First-principles data

gas-phase reaction Al(N(CH3)2)(CH3)2 → Al(CH3)2 + N(CH3)2 by ωB97M-V//PBE0-D3(BJ) (remark: not checked against measurements) => reaction enthalpy ΔrH at T = 298 K 405.5 kJ mol⁻¹
c-elemental silicon, selenium-vacancy complex (Se(Si)–v(Si)), charge -1, spin 1/2, about Cs symmetry, nucleus: Si with 3 Si at 2.36 to 2.43 Å, with the most spin, mean of 2 alike by HSE06 (remark: sensitive to the k-mesh; the isotropic part lacks core polarization) => isotropic HFCC of ²⁹Si -494 MHz, anisotropic part b of the silicon-29 hyperfine interaction (where A∥ = a + 2b) -20.9 MHz
Ir(EtCp)(chd) adsorbed on Ir(111) precovered with 1.2 (EtCp) per nm², 1.61 nm² cell, chd: 1,3-cyclohexadiene by r2SCAN+rVV10//rev-vdW-DF2 (remark: the same calculation in rev-vdW-DF2 missed its lab check on clean surfaces) => adsorption energy, with more negative values meaning stronger binding -1.33 eV, coverage-induced change in adsorption energy from the clean surface (positive if weaker) 0.38 eV
amorphous SiO2 with 4.1 OH/nm², inhibitor layer of benzotriazole (bound by benzotriazole + OH* → C6H4N3* + H2O), 0.7 molecules per nm² in a 1.45 nm² surface cell by r2SCAN+rVV10 (remark: one patch of a glass that a learned potential made; the slab has a lower form) => slab HOMO energy vs. vacuum -6.42 eV, vacuum-referenced conduction band minimum (CBM) of the slab -2.98 eV
diamond (carbon), substitutional magnesium dopant (Mg(C)), lowest formation energy configuration for each q by DD-r2SCAN => isotropic elastic dipole in charge state -2 with the Fermi level at the VBM (positive for lattice expansion) 32.9 eV
elementary step CH3N* → CH3* + N* on the Al-terminated (110) surface of γ-TiAl by harmonic transition-state theory on optB88-vdW//rev-vdW-DF2 (remark: the same calculation in rev-vdW-DF2 missed its lab check on barriers) => log10(k1/s⁻¹), forward step, T = 200 °C 2.5, log10(k1/s⁻¹), forward step, T = 300 °C 4.3, log10(k1/s⁻¹), forward step, T = 400 °C 5.7
ionizing collision of an electron with a free HfCl3 molecule producing HfCl2 + Cl⁺ + 2e by CCSD(T)//ωB97X-D3(BJ) (remark: not checked against measurements; spin-contaminated) => Eth (thermochemical, 0 K) 18.00 eV
cubic gallium monoarsenide (F-43m, No. 216), antiphase boundary with (110) as its boundary plane, hole-doped to 10×10²⁰ free carriers/cm³, after lateral sliding from ideal registry by HSE06 on r2SCAN geometries (remark: not checked against measurements; the cell has little or no gap) => planar fault energy 411 mJ/m²
Pca2₁ ZrO2 with 6.25% Y on cation sites, compensated by vacancies on 1.56% of O sites, relaxed lattice parameters and positions (zero stress), one Zr30Y2O63 SQS, no configurational averaging by HSE06 => one third of the trace of the static dielectric tensor at fixed strain 25.0, orientationally averaged ε∞ 4.60, ε11^S (static, a = long axis) 20.9, static dielectric tensor component ε22 at constant strain 26.3, static dielectric constant along the polar c axis at fixed strain 27.9
amorphous InGaZnO4, O atom (neighbours Zn at 2.01 Å (which has 5 O), In at 2.08 Å (5 O), In at 2.16 Å (5 O), Ga at 2.16 Å (4 O); 2.57 Å from the defect) at an O vacancy holding one H (charge +1; as H on metal; the missing O was bonded to 1 In, 2 Ga and 1 Zn; nearest metals Ga at 1.9 Å, Zn at 2.1 Å, In at 2.3 Å, Ga at 2.5 Å and Ga at 2.9 Å) by HSE06 ΔSCF on r2SCAN geometries (remark: not checked against measurements; a learned potential made the glass; without the cell's charged background, about 0.2 eV higher per unit of positive charge) => O 1s XPS binding energy shift vs. the mean over O atoms in the defect-free film -0.12 eV
a shorted capacitor of polar (Pca21) Hf0.5Zr0.5O2 (111) between Cr(111) electrodes, 6 cation planes thick, ordered alloy, bcc Cr strained to fit the film, abrupt single-domain model, polarization counted from cubic fluorite by spin-polarized r2SCAN+rVV10 on geometries relaxed without spin (remark: the same calculation in HSE06 missed its lab check; the electrode is strained by up to 6.0%; sensitive to spin) => electron injection barrier at the electrode from which the polarization points away 0.94 eV, EC − EF at the interface that the polarisation points towards 1.48 eV, depth of the valence-band maximum below the electrode Fermi level (P away from the interface) 3.66 eV, p-type SBH (polarization into the interface) 3.13 eV
amorphous In-Ga-Zn oxide (In:Ga:Zn = 4:1:1), O atom (bonded to 2 In and 2 Zn; to 2 In and 1 Zn without the defect; 3.82 Å from the defect) at interstitial H (charge -1; as a hydroxyl; nearest metals Zn at 2.5 Å, In at 2.8 Å, In at 2.8 Å, Ga at 3.0 Å and Ga at 3.1 Å) by r2SCAN (remark: not checked against measurements; a learned potential made the glass; it may ionize in a larger cell; metals trap two of the electrons, and in HSE06 such forms are almost never as stable as charge +1; without the cell's charged background, about 0.2 eV higher per unit of positive charge; with the core hole its sign may differ) => O 1s binding energy shift in the initial-state approximation, relative to the O mean in the pristine film -0.39 eV, O 1s binding energy shift without final-state effects, relative to the same atom in the absence of the defect 0.58 eV